Computed values

* (111) surface of germanium with every outermost atom terminated by a single hydrogen atom, etch step (*Ge)SiH3 → *GeH + SiH2(g) (SiH2 leaving), 1.25 nm² surface cell: RPBE//r2SCAN+rVV10 (remark: r2SCAN+rVV10 missed its lab check on desorption) energy of reaction to form the isolated products 2.57 eV